Q: What does BEEF-vdW give for ZrTa2Si2 [P4/mbm]?
A: The cell volume per atom is 16.7 Å³ per atom.

Q: What does RPA@r2SCAN give for TiAuAl [P-6m2]?
A: The ΔE_f is -0.47 eV/atom.

Task: estimate the rVV10 result for orthorhombic GeSe (uniaxially strained by +1% along [010]).
Answer: strain-induced change in total energy 0.333 meV/atom and uniaxial normal stress (compression negative) 0.418 GPa

Q: What does PET-MAD-S 1.6 (machine-learned potential) give for Cd5S2Te3 [Imm2]?
A: The bulk modulus is 44 GPa.

Task: estimate the HSE result for PbHgS2 [P3m1].
Answer: theoretical minimum direct energy gap 1.352 eV

Task: estimate the GGA-PBEsol result for Ca3PCl3 [Pm-3m].
Answer: Poisson's ratio from the Hill-averaged bulk and shear moduli 0.230, polycrystalline longitudinal sound velocity 5.852 km s⁻¹, transverse elastic wave velocity in the polycrystal 3.466 km s⁻¹ and θ_D from the mean sound velocity 388.6 K

Q: What does HSE give for Zn2ZrO4 [Imma]?
A: The theoretical E_g is 3.89 eV.

Task: estimate the PET-OMat-S (machine-learned potential) result for Ta6Mn4CoPd [I4/mmm].
Answer: single-crystal elastic constant C44 67.31 GPa, Poisson's ratio from the Hill-averaged bulk and shear moduli 0.359, polycrystalline longitudinal sound velocity 4.732 km s⁻¹, transverse elastic wave velocity in the polycrystal 2.221 km s⁻¹ and θ_D from the mean sound velocity 303.1 K

Task: estimate the HSE result for Mg2BeHgZn2Te6 [C2].
Answer: highest Γ-point phonon frequency of the simulation cell 430.0 cm^-1 and formation energy referenced to the Imm2 phases of MgHgZnTe3 and MgBeZnTe3 -7.123 meV/atom

Task: estimate the optB88-vdW result for Au4Si [I-42m] (uniaxially strained by -3% along [110]).
Answer: cell volume per atom 18.4 Å³ per atom

Q: What does BLYP give for CrFe2Ir9 [P-3m1] (remark: doubtful: it includes the strain energy of another functional's geometry)?
A: The formation energy referenced to the Pm-3m phases of FeIr3 and CrIr3 is -2.473 meV/atom.

Q: What does HSE give for CaNiGa6 [P4/mmm]?
A: The theoretical E_g is 0.00 eV.

Q: What does HSE give for Ca3Zn3BiP2H3 [R3]?
A: The theoretical minimum direct energy gap is 2.498 eV.

Task: estimate the r²SCAN result for HfNb3CN3 [P3m1].
Answer: mass density 9.633 g/cc, average nearest-neighbour interatomic distance 2.211 angstrom, unit cell dimension a 3.045 angstrom, cell parameter along the c axis 10.97 angstrom and average distance from the Nb site to its 6 nearest neighbors 2.228 angstrom

Task: estimate the r²SCAN result for Ca2SiTe4 [I-42m].
Answer: mass density 3.482 g/cc, average nearest-neighbour interatomic distance 2.678 angstrom, unit cell dimension a 7.626 angstrom, cell parameter along the c axis 10.15 angstrom and average distance from the Ca site to its 4 nearest neighbors 3.073 angstrom

Q: What does r²SCAN give for chalcopyrite AgGaS2 [I-42d] (uniaxially strained by -0.75% along [001])?
A: The static dielectric constant ε_0 is 9.0.
Measurements on unstrained AgGaS2 (chalcopyrite, I-42d) find a static permittivity of 8.37.

Q: What does r²SCAN give for Nb5In [P4/mmm] ((001) plane strained biaxially by +1.2%)?
A: The cell volume per atom is 18.8 Å³ per atom.

Q: What does r²SCAN give for Sr2Ca4Te3Se3 [C2/m]?
A: The average distance from Te to its 6 nearest neighbors is 3.193 angstrom and the average distance from Se to its 6 nearest neighbors is 3.092 angstrom.

Q: What does GGA-PBEsol give for Cs2Li2MgZnS4 [C222]?
A: The CBM effective mass is 0.28 mₑ.

Task: estimate the HISS result for Ca2YMg3 [P4/mmm].
Answer: average DOS within approximately ±0.2 eV of the Fermi level 0.714 states/eV per atom

Task: estimate the GGA-PBEsol result for CsInF3 [Fm-3m].
Answer: ΔE_f -2.50 eV/atom

Q: What does HSE give for IrPTe [Pmn21]?
A: The theoretical E_g is 0.96 eV.

Q: What does N12 give for ordered In0.6Ga0.4As [R3m]?
A: The cell volume per atom is 25.9 Å³ per atom.

Task: estimate the DD-r2SCANH result for BaMg5P4 [P-3m1] (uniaxially strained by +0.75% along [1-100]).
Answer: theoretical E_g 1.77 eV